Calculated properties

r2SCAN+rVV10 run on RbH2Cl (#59) finished: c-axis electron effective mass = 0.69 m_0, electron m* (∥ b) = 0.88 m_0, effective mass of electrons along the crystallographic a axis = 1.1 m_0
r2SCAN+U run on CdNiF6 (cadmium nickel fluoride) (#148) finished: conduction-band effective mass parallel to the ab plane = 6.8 m_0, c-axis electron effective mass = 3.6 m_0
r2SCAN+rVV10 run on C16H10F2N2 (#14) finished: mn* at 9° to the bc-plane normal = 2.2 m_0, effective electron mass at 9° to the c direction = 2.5 m_0, electron m* (∥ b) = 9.2 m_0
r²SCAN run on CdAuO2 (cadmium gold oxide) (#2) finished: electron mass 2° off the ab-plane normal = 0.25 m_0, me* (5° from [110]) = 0.40 m_0, me* (22° from [1−10]) = 1.4 m_0
r²SCAN run on Mg2H3F (Cmcm) finished: c-axis electron effective mass = 0.46 m_0, electron m* (∥ b) = 0.55 m_0, effective mass of electrons along the crystallographic a axis = 0.63 m_0
r2SCAN+rVV10 run on K2ZnSnBr6 (potassium zinc tin bromide) (#146) finished: conduction-band effective mass parallel to the ab plane = 0.73 m_0, c-axis electron effective mass = 0.60 m_0
r2SCAN+rVV10 run on Rb2LiYSb2 (rubidium lithium yttrium antimonide) (#72) finished: c-axis electron effective mass = 0.67 m_0, effective mass of electrons along the crystallographic a axis = 1.7 m_0, electron m* (∥ b) = 8.6 m_0
r2SCAN+rVV10 run on C5H5AuClNO (#2) finished: effective electron mass at 5° to the c direction = 1.7 m_0, me* (10° from [1−10]) = 9.5 m_0, me* (26° from [110]) = 48 m_0
r2SCAN+rVV10 run on CeSCl (P21/c) finished: effective electron mass at 8° to the c direction = 8.5 m_0, mn* at 8° to the bc-plane normal = 28 m_0
r2SCAN+U run on RbCoCrF6 (rubidium cobalt chromium fluoride) (#12) finished: c-axis electron effective mass = 0.82 m_0
r2SCAN+U run on MnLaSbO6 (#149) finished: conduction-band effective mass parallel to the ab plane = 7.0 m_0, c-axis electron effective mass = 9.9 m_0
r²SCAN run on Tl2RhF5 (thallium rhodium fluoride) (#15) finished: c-axis electron effective mass = 0.77 m_0
r2SCAN+rVV10 run on Tl3HoEr2Te6 (C2/m) finished: effective mass of electrons along the crystallographic a axis = 0.37 m_0, electron m* (∥ b) = 0.38 m_0, out-of-plane (⊥ ab) electron effective mass m* = 3.8 m_0
r²SCAN run on SrS3O10 (#14) finished: me* (22° from [101]) = 0.87 m_0, electron m* (∥ b) = 1.0 m_0, me* (7° from [10−1]) = 1.0 m_0
r²SCAN run on CdBi2GeO6 (#60) finished: c-axis electron effective mass = 0.35 m_0, electron m* (∥ b) = 0.41 m_0, effective mass of electrons along the crystallographic a axis = 0.43 m_0
r²SCAN run on Ca2SiF8 (#12) finished: electron m* (∥ b) = 0.50 m_0, me* (21° from [101]) = 0.63 m_0, me* (19° from [10−1]) = 0.72 m_0